First-principles data

DFT-PBE gives BaSrHf2O6 in P4/mmm (P4/mmm order with 67% unlike pairs) (remark: doubtful: it includes the strain energy of another functional's geometry) a ΔE relative to the P4/mmm ordered structure (33% unlike pairs) of 2.391 meV/atom.